Simulation summary

CaZn2Al2 in I4/mmm, (100) face, 6.1 Å thick film | DFT (PBEsol) | surface energy γ 1.2 J m⁻²
Co2NiAg in I4/mmm | PET-OMat-S (machine-learned potential) | formation energy from the elements 0.3 eV per atom
MgNiO3 in R-3, (0001) surface, 9.0 Å film | r2SCAN+rVV10 | surface energy γ 1.1 J m⁻²
Zr2NbPt9 in P4/mmm, Fe-on-Pt substitution (site 2 of 4), on 1 of 18 sublattice sites | r2SCAN+rVV10 | ΔE_sub 1.5 eV
InSbTe2 in R3m, (11-20) face, 4.3 Å thick film | MGGAC | electron affinity (EA) 3.8 eV
ScTiMn4 in F-43m, neutral antisite Sc on the Ti sublattice, supercell size: 24 atoms, reference: pure elements | r2SCAN+rVV10 (remark: doubtful) | defect formation energy 0.8 eV
Li2O (lithium oxide) in P4_2/mnm, (001) face, 18.4 Å thick film | HISS | electron affinity (EA) 1.2 eV
Mg2Pd in I4/mcm, (101) surface, 4.2 Å film | DFT (PBEsol) | surface energy γ 1.1 J m⁻²